DFT results

amorphous InGaZnO4 of low density (5.53 g/cm³), O atom (bonded to 4 In; 2.54 Å from the defect) at interstitial H (charge -1; as a hydroxyl; nearest metals In at 2.5 Å, Ga at 2.6 Å, In at 2.8 Å, In at 2.8 Å and Zn at 2.9 Å)
functional: r2SCAN
remark: such values missed their lab check; a learned potential made the glass; it may ionize in a larger cell; metals trap two of the electrons, and in HSE06 such forms are almost never as stable as charge +1
quadrupole coupling C_Q of ¹⁷O: -1.57 MHz
field-gradient asymmetry η: 0.65